Computed values

ZrTe in P4/nmm / HSE06 / density of electronic states g(E) within roughly 0.4 eV on either side of the Fermi level: 0.448 states/eV per atom / Γ-point frequency of the computational cell's topmost phonon branch: 206.2 1/cm
CGe3 in P-4m2, No. 115 / r2SCAN / density of electronic states g(E) within roughly 0.4 eV on either side of the Fermi level: 0.080 states/eV per atom / Γ-point frequency of the computational cell's topmost phonon branch: 561.1 1/cm / mixing enthalpy (reference states: Ge and C, both in space group Fd-3m): 526.2 meV/atom